Simulation summary

zinc-blende SiC, C-site Er, charge +3, Er relaxed off the site, like an interstitial beside a vacancy, no free-carrier scattering by PBEsol (partly with r2SCAN force constants) + T-matrix and Boltzmann transport (remark: the same calculation in r2SCAN missed its lab check on dopants that give free carriers; the defect's scattering is probably a little low; may not be converged in the phonon mesh; from a small supercell, whose images affect the defect strongly) => lattice contribution to the thermal conductivity at room temperature with 1 × 10¹⁷ defects per cm³ 478 W/m-K, phonon heat conductivity for 1 × 10¹⁸ defects per cubic centimetre at room temperature 445 W/m-K, phononic thermal conductivity at room temperature with 1 × 10¹⁹ defects per cubic centimetre 304 W/m-K, κ_latt(300 K) at a defect concentration of 1×10²⁰ cm⁻³ 108 W/m-K
wurtzite AlN (P63mc), As on Al's site, charge -2, As relaxed off the site, no free-carrier scattering, 1e20 defects/cm³ by HSE06 (partly with r2SCAN force constants) + T-matrix and Boltzmann transport (remark: the same calculation in r2SCAN missed its lab check on dopants that give free carriers; the defect's scattering is probably a little low; from a small supercell, whose images affect the defect strongly) => lattice thermal conductivity perpendicular to the c axis at room temperature 90.3 W/m-K, phonon thermal conductivity parallel to the c-axis at room temperature 96.0 W/m-K
ZnInGaO4 (R3m, #160), Ga-site Si, ordered model, charge +1, no free-carrier scattering, 1e20 defects/cm³, averaged over directions by PBEsol (partly with r2SCAN force constants) + T-matrix and Boltzmann transport (remark: the same calculation in r2SCAN missed its lab check on dopants that give free carriers; the real, disordered material conducts heat much less well) => phonon thermal conductivity at room temperature with the defect's mass mismatch but unchanged force constants 22.8 W/m-K